First-principles data

DFT-PBE gives a 2D sheet of Mo2WS4TeSe (+1.5% in-plane biaxial strain) a theoretical lowest direct bandgap of 1.546 eV.

MACE-MPA-0 (machine-learned potential) gives a sheet of MoReTe4 a formation energy of -0.13 eV atom⁻¹.

MS2 predicts that SnGe [F-43m] has a mean atomic volume of 28.4 A^3/atom.

GFN1-xTB (tight binding) gives MoWSe4 [#187] (biaxial ε∥ = +1%, (0001) plane) a conduction-band effective mass of 0.99 m0.

r²SCAN+SOC predicts that Ge3SiC2 [P3m1] has a D(E) averaged from about 0.2 eV below to about 0.2 eV above EF of 0.265 states/eV per atom.

DFT-PBEsol predicts that TiZrPb2O6 [#124] has a harmonic average of the effective mass of holes over crystal directions of 0.465 m0 and a configurational energy (I4/m ordering taken as zero) of 13.58 meV per atom.

DFT-PBEsol predicts that ScVZn2 [P4/mmm] (spins ferromagnetic) has a total magnetic moment per atom of 0.39 μB per atom.

DFT-PBEsol predicts that MgAl [P2/m] (+1% uniaxial strain along [001]) has a mean atomic volume of 19.4 A^3/atom.

MACE-MPA-0+D3(BJ) (machine-learned potential) predicts that YLuSi2O7 [C2] (+1% uniaxial strain along [001]) has an energy relative to the unstrained structure of 0.516 meV per atom and a uniaxial stress σ (positive in tension) of 1.299 GPa.

PET-OMat-S (machine-learned potential) predicts that spinel In2MnO4 (ε_biax = +1.5% in the (001) plane, all other strains zero) (remark: without LO-TO splitting) has a highest Γ-point phonon frequency of 532 cm⁻¹.

PBEsol+U gives ZrHfSi2O8 [#3] a theoretical energy band gap of 3.50 eV.

DFT-PBEsol gives Ti2LaKO6 [#38] a maximum distance from K to its first-shell neighbors of 2.883 Å.